DFT results

bare Ta(110), surface Ta atom (bonded to H and 10 Ta, and to C of the adsorbate; level with the adsorbate-free surface's top heavy atom; one of 2 alike) beside intact adsorbed aniline, coverage 0.81 per nm² by r²SCAN+rVV10 -> d_Ta-H 2.30 Å, shortest Ta-Ta bond distance 2.74 Å, upper end of the Ta–Ta bond-length range 3.33 Å, r(Ta_surf–C_ads) 2.52 Å